DFT results

[rev-vdW-DF2//r2SCAN+rVV10] H-terminated Si(110) (one H per surface Si atom), etch step (*Si)(*SiH)2SiH + NH3(g) → (*SiH)2SiH(NH2) + *SiH (NH3 breaking the Si-Si back bond), 1.25 nm² cell (remark: r2SCAN+rVV10 missed its lab check on barriers): forward barrier from the adsorbed state = 1.06 eV, barrier height relative to the separated reactants = 0.91 eV, reverse barrier = 0.69 eV, largest energy rise from any state to a later one on the reaction profile (overall barrier) = 1.06 eV
[binary-encounter-Bethe (BEB) theory on Hartree-Fock orbitals with an ωB97M-V threshold] gaseous MoCl3(NCMe)2, name: bis(acetonitrile)trichloromolybdenum (remark: not checked against measurements; Hartree-Fock's electronic state may differ from DFT's): peak total electron-impact ionisation cross-section = 27.2 Å², electron energy at the ionization cross section maximum = 72 eV
[r2SCAN meta-GGA] bulk SnO2 (P42/mnm) in which Ti substitutes for 6.25 mol% of the Sn (dopant density 1.7×10²¹ cm⁻³), periodic array of neutral dopants, at the undoped r2SCAN lattice, site symmetry mmm (remark: not checked against measurements): average bond length around Ti = 1.992 Å, shortest Ti nearest-neighbor distance = 1.988 Å, longest bond length around Ti = 2.000 Å, displacement of the Ti atom from its ideal lattice site = 0.00 Å, mean bond distance between the atom to be replaced and its first neighbours in the perfect host crystal = 2.064 Å
[CCSD(T)//ωB97X-D3(BJ)] gaseous CoMe, name: methylcobalt (remark: not checked against measurements; spin-contaminated): IP_vert = 7.51 eV, adiabatic IE = 7.49 eV, electron affinity (vertical) = 0.63 eV
[PBEsol ΔSCF on r2SCAN+rVV10 geometries] bare bixbyite In2O3(111), surface In atom (bonded to 4 O, and to Cl of the adsorbate; 0.8 Å below the adsorbate-free surface's top heavy atom) beside the adsorbed product of the step HfCl4 → HfCl3* + Cl*, coverage 0.56 per nm² (remark: its lab check passed, but had no case like this; the product may have lower forms): XPS chemical shift of In 3d5/2 from the substrate component = 0.35 eV
[LAK on r2SCAN geometries] a-In–Ga–Zn–O with cation ratio In:Ga:Zn = 1:3:6, Zn atom (bonded to 4 O; to 5 O without the defect; 3.91 Å from the defect) at interstitial H (charge -1; as a hydroxyl; nearest metals Zn at 2.4 Å, Zn at 2.4 Å, In at 2.6 Å, Zn at 2.7 Å and Zn at 2.7 Å) (remark: such values missed their lab check; a learned potential made the glass; metals trap two of the electrons, and in HSE06 such forms are almost never as stable as charge +1): ⁶⁷Zn C_Q = 18.5 MHz
[HSE06-D3(BJ)//r2SCAN+rVV10] a-SiO2 slab with 4.1 surface OH per nm², reaction O-[C5H13O2Si]* + HfI4 → O-HfI3* + [C5H13O2Si]I at a full inhibitor layer of trimethoxy(propyl)silane (bound by Si(nPr)(OMe)3 + H* → SiC5H13O2* + CH4O; 2.8 per nm²), 1.45 nm² cell (remark: not checked against measurements; one patch of a glass that a learned potential made; the separated products may be too high; the slab has a lower form): overall reaction energy, separated reactants to separated products = -0.41 eV
[rev-vdW-DF2//r2SCAN+rVV10] initially bare monoclinic HfO2(-111), after adsorbing 3.1 HCl per nm², reaction HCl(g) → HCl(surface, split or whole), 1.31 nm² cell (remark: not checked against measurements; a rebuilt layer, which a real surface needn't reach): ΔE_r averaged over coverage from 0 to this value = -1.72 eV, avg. reaction energy, initial coverage 1.5 nm⁻², final coverage as stated = -1.54 eV